Calculated properties

## Ga6AlAs6Sb [Cm], at 2 GPa
GFN1-xTB (tight binding) results
volume: 23.6 Å³ per atom

## α-BiF3
LDA results
hole mass (harmonic mean over directions): 1.624 m_e

## PbMg [Pmma], +1.5% (001) biaxial strain
MACE-MPA-0 (machine-learned potential) results
volume: 26.5 Å³ per atom

## Zr3HfO8 [P1], -1.5% (001) biaxial strain
PBE results
volume: 11.8 Å³ per atom